Calculated properties

MACE-MPA-0 (machine-learned potential) predicts that tetragonal FeRu₃Si₂Zn₂ in I4mm, #107 has an elastic stiffness coefficient c44 of 92.18 GPa.

PBE+U gives orthorhombic manganese(II) selenate (MnSeO₄) in Pnma, #62 a net magnetic moment μ of 0.00 μB/atom.

PBE+U predicts that orthorhombic HgInNiO₄ in Imma, #74 has a heat of formation of -1.19 eV/atom.

DFT (LDA) predicts that In2SeS in P-6m2 (remark: without LO-TO splitting) has a maximum zone-center phonon frequency (no LO-TO splitting) of 286 cm-1.

DFT (LDA) predicts that Si3Ge2Sn in P3m1 (+1% biaxial strain in the (0001) plane) has a computed direct band gap of 0.297 eV.

SCAN gives a two-dimensional (2D) nanosheet of tungsten(IV) telluride (WTe₂) a frequency of the lowest Γ-point optical mode (negative values denote imaginary frequencies) of 124.8 cm-1.

PBE+rVV10L gives cubic La₃Pb in Pm3̄m, #221 a frequency of the lowest Γ-point optical mode (negative values denote imaginary frequencies) of 72.22 cm-1.

SevenNet-0 (machine-learned potential) predicts that monoclinic ordered Sn₀.₅Ge₀.₂₅Si₀.₂₅ in Pm, #6 has a frequency of the lowest Γ-point optical mode (negative values denote imaginary frequencies) of 38.54 cm-1.